First-principles data

We ran PBEsol + Kubo-Greenwood on amorphous Mo60Si15C25 (a-Mo60Si15C25) (liquid-quenched, without atomic vibrations) (remark: the same calculation in r2SCAN missed its lab check on glasses; some light atoms bonded to each other; a learned potential made the glass) and found that its residual dc resistivity is 156 μΩ·cm.
We ran PBEsol + Kubo-Greenwood on amorphous Ta54Al36N10 (a-Ta54Al36N10) (liquid-quenched, without atomic vibrations) (remark: the same calculation in r2SCAN missed its lab check on glasses; a learned potential made the glass) and found that its residual dc resistivity is 193 μΩ·cm.
When amorphous Mo36Si24O40 (a-Mo36Si24O40) (liquid-quenched, without atomic vibrations) is calculated with PBEsol + Kubo-Greenwood (remark: the same calculation in r2SCAN missed its lab check on glasses; the true value may be far higher, owing to localization; glasses richer in Si come out far too low; its elements have begun to separate, so it may depend on the cell's size; a learned potential made the glass), the residual dc resistivity is 541 μΩ·cm.
We ran PBEsol + Kubo-Greenwood on amorphous Nb3Al (melt-quenched, atoms at rest) (remark: the same calculation in r2SCAN missed its lab check on glasses; not fully relaxed; a learned potential made the glass) and found that its residual dc resistivity is 122 μΩ·cm.
When amorphous Ti54Al36N10 (a-Ti54Al36N10) (liquid-quenched, without atomic vibrations) is calculated with PBEsol + Kubo-Greenwood (remark: the same calculation in r2SCAN missed its lab check on glasses; a learned potential made the glass), the residual dc resistivity is 203 μΩ·cm.
We ran PBEsol + Kubo-Greenwood on titanium atoms randomly occupying ruthenium lattice sites in Ru (ruthenium) (P6_3/mmc) (defect-to-lattice-site ratio 12.0:100, frozen ions, orientationally averaged) and found that its ρ_res is 45.1 μΩ·cm and its residual resistivity per unit defect concentration is 3.8 μΩ cm per % of sites.
When tin atoms randomly occupying aluminum lattice sites in CuAl2 (copper dialuminide) (I4/mcm) (9% of Al sites, equivalent to 6.2 per 100 total lattice sites, no thermal vibrations, isotropic average) is calculated with r2SCAN + Kubo-Greenwood on PBEsol geometries (remark: may be somewhat high, as the method gives the perfect crystal a resistivity too), the ρ_res is 3.9 μΩ·cm and the residual resistivity per unit defect concentration is 0.63 μΩ cm per % of sites.
We ran PBEsol + Kubo-Greenwood on amorphous Ru36Ta24N40 (a-Ru36Ta24N40) (liquid-quenched, without atomic vibrations) (remark: the same calculation in r2SCAN missed its lab check on glasses; the true value may be far higher, owing to localization; its elements have begun to separate, so it may depend on the cell's size; a learned potential made the glass) and found that its residual dc resistivity is 275 μΩ·cm.
When randomly placed B atoms on N sites in TiN (Fm-3m) (12.0 per 100 lattice sites, or 24% of the N sites, atoms at rest, averaged over directions) is calculated with PBEsol + Kubo-Greenwood, the ρ_res is 30.5 μΩ·cm and the residual resistivity per unit defect concentration is 2.5 μΩ cm per % of sites.
We ran r2SCAN + Kubo-Greenwood on PBEsol geometries on hafnium atoms randomly occupying titanium lattice sites in TiSi2 (titanium disilicide) (Fddd) (74% of Ti sites, equivalent to 24.8 per 100 total lattice sites, no thermal vibrations, isotropic average) (remark: over 15% unsure, as the sampled cells differ; the extrapolation to zero broadening is over 20% unsure; unreliable and perhaps mostly an artifact, as the method gives even the perfect crystal a sizable resistivity) and found that its ρ_res is 3.5 μΩ·cm and its residual resistivity per unit defect concentration is 0.14 μΩ cm per % of sites.
We ran PBEsol + Kubo-Greenwood on amorphous Ti48Al12O40 (a-Ti48Al12O40) (liquid-quenched, without atomic vibrations) (remark: the same calculation in r2SCAN missed its lab check on glasses; the true value may be far higher, owing to localization; a learned potential made the glass) and found that its residual dc resistivity is 297 μΩ·cm.
We ran PBEsol + Kubo-Greenwood on gallium atoms randomly occupying silicon lattice sites in NiSi (nickel monosilicide) (Pnma) (24% of Si sites, equivalent to 12.0 per 100 total lattice sites, no thermal vibrations, isotropic average) (remark: the extrapolation to zero broadening is over 20% unsure; a cell changed shape, which a film might not allow) and found that its ρ_res is 12.4 μΩ·cm and its residual resistivity per unit defect concentration is 1.0 μΩ cm per % of sites.
We ran PBEsol + Kubo-Greenwood on rhenium atoms randomly occupying rhodium lattice sites in Rh (rhodium) (Fm-3m) (defect-to-lattice-site ratio 2.9:100, frozen ions, orientationally averaged) and found that its ρ_res is 5.1 μΩ·cm and its residual resistivity per unit defect concentration is 1.8 μΩ cm per % of sites.
When randomly placed Mg atoms on Ir sites in Ir (Fm-3m) (2.9 per 100 lattice sites, atoms at rest, averaged over directions) is calculated with PBEsol + Kubo-Greenwood (remark: spin-orbit coupling, which is left out, would probably raise it), the ρ_res is 11.2 μΩ·cm and the residual resistivity per unit defect concentration is 3.9 μΩ cm per % of sites.
We ran PBEsol + Kubo-Greenwood on amorphous Ti60Al15C25 (melt-quenched, atoms at rest) (remark: the same calculation in r2SCAN missed its lab check on glasses; some light atoms bonded to each other; a learned potential made the glass) and found that its residual dc resistivity is 205 μΩ·cm.
When amorphous Ti48Si12C40 (a-Ti48Si12C40) (liquid-quenched, without atomic vibrations) is calculated with PBEsol + Kubo-Greenwood (remark: the same calculation in r2SCAN missed its lab check on glasses; some light atoms bonded to each other; a learned potential made the glass), the residual dc resistivity is 224 μΩ·cm.